Q: What does PET-OMat-S (machine-learned potential) give for Cu2NiSn (Pm) (+1.5% shear strain between [001] and [010])?
A: The energy relative to the unstrained cell is 0.501 meV/atom and the shear stress is 0.760 GPa.

Q: What does PBE give for HfVO4 (Pc) (remark: doubtful: it includes the strain energy of another functional's geometry)?
A: The energy of formation is -3.04 eV/atom.

Task: estimate the PBE result for WMo (Cmme) (+1% biaxial strain in the (010) plane).
Answer: lowest optical phonon at the zone centre (negative if imaginary) 96.16 cm⁻¹

Task: estimate the LDA result for Li2N2S3O3 (C2) (-1% uniaxial strain along [100]).
Answer: computed smallest direct gap 0.883 eV